Simulation summary

r2SCAN+rVV10 gives m-phase HfO<sub>2</sub> (P21/c) containing barium at 6.25% and molybdenum at 6.25% of all cations (fully relaxed, single Hf<sub>28</sub>Ba<sub>2</sub>Mo<sub>2</sub>O<sub>64</sub> SQS) a mean static relative permittivity at constant strain of 22.7, an ε<sub>min</sub>^S (static, smallest principal value) of 18.1, an intermediate principal static κ at fixed strain of 23.7 and a highest principal static k value at fixed strain of 26.3.
r2SCAN+rVV10 predicts that SiH<sub>4</sub> adsorbed at the fluorinated (-111) face of monoclinic ZrO<sub>2</sub>, 18.0 F per square nanometre (molecularly adsorbed at 0.75 per nm²) (remark: the surface is metastable, as it has a lower form) has a shortest bond length between an H atom of the adsorbate and an Zr atom of the surface of 2.45 Å and a largest Δd(Si-H) on adsorption of 0.016 Å.